Calculated properties

[r2SCAN+rVV10] CuSc2Te2F4 [P21/c]: formation energy = -2.78 eV atom⁻¹
[r2SCAN+U] NaBa2Fe3O7 [P-421m]: net magnetic moment μ = 0.00 μB/atom
[AFQMC on cohesion (against r2SCAN)] LiBe2AlO4 [P3m1]: cohesive energy correction ΔE_coh from AFQMC = -0.04 eV atom⁻¹
[DFT (r2SCAN)] Ag2SiO5 [P1]: atomic volume = 16.0 A^3/atom